Calculated properties

DD-RSH-CAM run on C₂₆H₁₂Te₈ in P1̄ finished: theoretical band gap = 2.23 eV
GGA-PBEsol run on K1 Se2 Yb1 in P6₃/mmc finished: lowest optical phonon at the zone centre (negative if imaginary) = 31.84 cm⁻¹, mean electronic relative permittivity = 5.706, long-wavelength refractive index (mean over directions) = 2.389, birefringence (extraordinary less ordinary index) = -0.335